DFT results

Q: What does r2SCAN+rVV10 give for Ag₂CuPO₄ (space group P2₁/c)?
A: The formation energy is -1.32 eV/atom.

Q: What does HSE06 give for θ-aluminum oxide?
A: The calculated least direct gap is 6.88 eV.
Experiment gives Al2O3 (hR10, R-3c) a band gap of 8.7 eV (ceramic, >99% purity).

Task: estimate the PBEsol+DMFT at 600 K with a fixed double counting, paramagnetic result for TiNb₃VTe₄ (space group Cm) (double counting: fixed, bands: pbesol, kelvin: 600).
Answer: paramagnet's gap by DMFT 0.0 eV, mass enhancement by DMFT 1.55, electronic heat capacity coefficient γ by DMFT, per formula unit 24.8 mJ/(mol K²), paramagnet's largest lasting local moment along one axis by DMFT 1.10 μB and largest instantaneous local moment along one axis by DMFT 2.22 μB

Q: What does r2SCAN+U give for SrCrO₂ (space group P4/mmm)?
A: The shear modulus is 83 GPa and the Young's modulus is 202 GPa.

Task: estimate the r2SCAN result for AlHf2O3 (space group P63/mmc).
Answer: formation energy -2.70 eV/atom

Task: estimate the HSE06 result for GeSeS (space group I2₁2₁2₁).
Answer: calculated least direct gap 2.91 eV

Q: What does r2SCAN+rVV10 give for Mg₂HfAs (space group P3)?
A: The net magnetic moment is 0.00 μB/atom.

Q: What does r2SCAN give for BeAlBON₂ (space group R3m)?
A: The net magnetic moment is 0.00 μB/atom.

Q: What does r2SCAN give for Sr₈Co₃Ga₄CrAs₄O₁₂ (space group P4̄2m)?
A: The density is 5.80 g/cm³, the energy above competing phases is 47 meV/atom, the cohesive energy is 4.83 eV/atom and the states at Fermi level is 0.10 per eV per atom.

Task: estimate the r2SCAN result for Ir₃O₅ (space group Pmn2₁).
Answer: density 12.54 g/cm³, energy above competing phases 57 meV/atom, cohesive energy 5.28 eV/atom and states at Fermi level 0.51 per eV per atom

Q: What does r2SCAN give for Fe7GaAl4 (space group P-3m1)?
A: The density is 6.27 g/cm³, the energy above competing phases is 48 meV/atom, the cohesive energy is 4.33 eV/atom and the states at Fermi level is 0.66 per eV per atom.

Q: What does r2SCAN give for Mo₂CoNiPt₃ (space group Pmmn) (remark: the magnetic order is undecided)?
A: The largest atomic moment is 2.09 μB, the magnetisation is 0.31 T, the size of the spin polarisation at Fermi level is 29 % and the lead of parallel spins over the best other order is 0.0 meV per magnetic atom.

Q: What does HSE06 give for diboron trisulfide (B₂S₃) (space group R3)?
A: The calculated band gap is 3.49 eV.
In the lab, B2S3 (phase not stated) shows a band gap of 3.7 eV.

Task: estimate the r2SCAN result for Y₂HfSi (space group Cm).
Answer: largest atomic moment 0.36 μB, magnetisation 0.00 T and size of the spin polarisation at Fermi level 0.00 %

Q: What does r2SCAN+U give for NiIn2O5 (space group Cmcm)?
A: The volume is 11.4 Å³/atom.

Task: estimate the r2SCAN result for Th₂BeSi (space group Pmmm).
Answer: formation energy -0.45 eV/atom

Q: What does r2SCAN give for Cu₃Zn₂O₅ (space group P2/m)?
A: The density is 6.05 g/cm³, the energy above competing phases is 65 meV/atom and the cohesive energy is 3.94 eV/atom.

Q: What does a fit to the RPA's screening (on r2SCAN's bands) give for InVO4 (space group Cmmm)?
A: The inverse range of the screening is 1.39 Å⁻¹.

Task: estimate the r2SCAN result for YNiPt (space group Imma).
Answer: formation energy -0.86 eV/atom

Q: What does r2SCAN give for Sr4FeCuZn2Ge4 (space group P3m1)?
A: The net magnetic moment is 0.00 μB/atom.

Task: estimate the r2SCAN+rVV10 result for Pd₃InAs₃ (space group Pmn2₁).
Answer: formation energy -0.40 eV/atom

Task: estimate the r2SCAN+rVV10 result for TiRuTeO₇ (space group P2₁2₁2₁).
Answer: net magnetic moment 0.00 μB/atom

Task: estimate the r2SCAN result for DyZr3N2 (space group Pmma) (remark: 4f moments left out; the magnetic order is undecided).
Answer: net magnetic moment 0.04 μB/atom

Q: What does r2SCAN give for YCoGe (space group P4/nmm)?
A: The density is 6.56 g/cm³, the energy above competing phases is 7 meV/atom, the cohesive energy is 4.89 eV/atom and the states at Fermi level is 0.32 per eV per atom.